First-principles data

## Co6 Ir1 Ti5 (space group Cmmm), at the lattice parameters of IrCo6Ni5
HSE results
electronic DOS in a window of about ±0.4 eV centered on the Fermi energy: 0.606 states/eV per atom

## Cu2 Fe1 Ni9 (space group P4/mmm), uniaxially strained by +1.2% along [001]
mTASK results
electronic DOS in a window of about ±0.4 eV centered on the Fermi energy: 0.865 states/eV per atom
spin polarisation near the Fermi level: -69.07 %
maximum site-projected spin moment: 3.320 μ_B

## C1 N5 Si3 Ti3 (space group P3m1)
GGA-PBEsol results
electronic DOS in a window of about ±0.4 eV centered on the Fermi energy: 0.270 states/eV per atom

## As1 Cu3 Se4 (space group Fmm2)
GGA-PBEsol results
electronic DOS in a window of about ±0.4 eV centered on the Fermi energy: 0.397 states/eV per atom